Calculated properties

Crystal  Symmetry  Case  Theory  Result  experimental value
In3AsS3  #8  -  r2SCAN+rVV10  bulk elastic modulus 32 GPa  -
Ni7Ga  #225  -  r2SCAN  volume 11 A^3/atom  -
Li2ZnMnF6  #148  -  r2SCAN  total magnetic moment per atom 0.0 μ_B/atom  -
K2Zn(NH2)4(101) slab  #2  -  r2SCAN+rVV10  surface energy σ 0.3 J m⁻²  -
Fe4Al3  #12  -  r2SCAN  volumetric mass density 5.79 g/cm³; cohesive energy (E_coh) 4.34 eV atom⁻¹  -
BeAl2SiN4  #7  temperature: 300  r2SCAN  lattice thermal conductivity along the most conductive direction at 300 K (BTE, r2SCAN) 125.04 W/mK; κ_L (avg., isotopically pure, 300 K, r2SCAN-BTE) 117.24 W/mK; four-phonon contribution to the total scattering rate of heat-carrying phonons at 300 K (BTE, r2SCAN) 1.5 %; MFP below which phonons contribute 50% of κ_lat at 300 K (r²SCAN, BTE) 238.1 nm; r2SCAN phonon thermal conductivity in the a direction at 300 K from Boltzmann transport theory 124.35 W/mK; κ_lat,b (300 K, BTE, r2SCAN) 103.69 W/mK  -
MnFe5  Cmmm  double counting: fixed, bands: r2scan, kelvin: 600  r2SCAN+DMFT at 600 K with a fixed double counting  sensitivity of the electrical resistivity to a factor-of-ten decrease in the assumed scattering rate 8 %; paramagnetic PF (DMFT, 600 K) 0.0 μW/(cm K²); paramagnetic-state electron thermal conductivity at 600 K from dynamical mean-field theory 17.3 W/mK  -
Sc2O2S  #194  -  strained cells' levels (r2SCAN, without spin-orbit coupling)  hole deformation potential Ξ_h 4.1 eV  -
Ba2GeTe2Se2  #11  -  HSE06  theoretical min. direct gap 1.57 eV  -
RbYAs4O12  C2/c  -  r2SCAN+rVV10  volume 14 A^3/atom  -
rock-salt CaTe  -  -  r2SCAN  shear modulus 26 GPa; Young's modulus 65 GPa  -
PuPd8  #139  -  r2SCAN  heat of formation -0.4 eV atom⁻¹  -
Hf3Ni3Sb4(110) slab  #220  non-spin-polarized  r2SCAN  surface energy σ 1.3 J m⁻²  -
SrSCl  #12  -  r2SCAN+U  total magnetic moment per atom 0.0 μ_B/atom  -
Mn5GeB2  #140  -  r2SCAN  heat of formation -0.3 eV atom⁻¹  -
CaLaFeMoO6  #7  -  r2SCANh  theoretical min. direct gap 0.89 eV; volumetric mass density 5.90 g/cm³; energy relative to competing phases 22 meV per atom  -
Gd2GeO5  #14  -  HSE06  theoretical energy band gap 5.6 eV  -
LaMg2Ni9(0001) slab  #166  -  r2SCAN  surface energy σ 1.9 J m⁻²  -
trigonal Mg3As2  -  -  r2SCAN  lattice thermal conductivity along the most conductive direction at 300 K (BTE, r2SCAN) 2.12 W/mK  -
PtZnGe  #62  -  r2SCAN  pressure derivative of the highest zone-centre vibrational frequency 3.51 cm⁻¹ per GPa; Grüneisen parameter γ of the highest Γ-point mode 2.07; pressure derivative of the highest Raman-active phonon frequency 3.51 cm⁻¹ per GPa; minimum Grüneisen parameter of zone-center modes above 50 cm⁻¹ 0.92; bulk modulus from hydrostatic compression 131 GPa; highest zone-centre vibrational wavenumber excluding the longitudinal-optical (LO) shift 223 1/cm  -
CaZrSi2O7  C2  -  r2SCAN+rVV10  bulk elastic modulus 148 GPa  -
LiAlTe2  #122  -  r2SCAN  r2SCAN electronic dielectric constant 5.60  -
Mg4TiN4  Cmcm  -  r2SCAN  volume 12 A^3/atom  -
K2MnO4  #62  -  r2SCAN+U  bulk elastic modulus 31 GPa  -
PuTa2Ru3  #123  -  r2SCAN  total magnetic moment per atom 0.0 μ_B/atom  -
Sn7GeO16  #71  -  Boltzmann equation in r2SCAN  max-to-min anisotropy ratio of the phonon thermal conductivity at 300 K from r²SCAN BTE calculations 1.18; worst-direction phonon thermal conductivity k_ph at 300 K (Boltzmann transport, r2SCAN) 24.66 W/mK; mean phonon Γ/ω at 300 K (r2SCAN BTE) 0.86 %; directionally averaged lattice contribution to the thermal conductivity at 300 K (DFT, r2SCAN) 26.36 W/mK  -
BaNb2O6  Pmma  -  r2SCAN  volumetric mass density 5.48 g/cm³; energy relative to competing phases 36 meV per atom; cohesive energy (E_coh) 6.63 eV atom⁻¹  BaNb2O6 (orthorhombic): density = 5.44 g/cm³ (298 K)
MgMnTe2  #122  temperature: 300  Boltzmann equation in r2SCAN  mean phonon Γ/ω (r2SCAN, 300 K) 1.0 %  -
Ag2GaAlO4  #164  temperature: 300  Boltzmann equation in PET-MAD, on a structure that the potential relaxed and DFT didn't  proportion of lattice thermal conductivity due to interband phonon tunnelling at 300 K (Boltzmann transport, machine-learned interatomic potential) 1.13 %; 4-phonon scattering normalised by total scattering for heat-transporting modes at 300 K (phonon Boltzmann equation, MLFF) 9.8 %; cutoff MFP giving half of the total lattice thermal conductivity at 300 K by the BTE with a machine-learned force field 51.7 nm; a-axis lattice thermal conductivity at 300 K (BTE, machine-learned potential) 30.37 W/mK; BTE-calculated LTC along the b axis at 300 K using a machine-learning force field (MLFF) 30.37 W/mK; κ_L,c(300 K) from MLIP + phonon BTE 27.94 W/mK  -
Sc2GeTe4  C2/m  -  r2SCAN  heat of formation -1.0 eV atom⁻¹  -
MgAg6Sn  #123  -  PBEsol  total magnetic moment per atom 0.0 μ_B/atom  -
LaMn2Si2(103) slab  #139  -  r2SCAN  surface energy σ 1.2 J m⁻²  -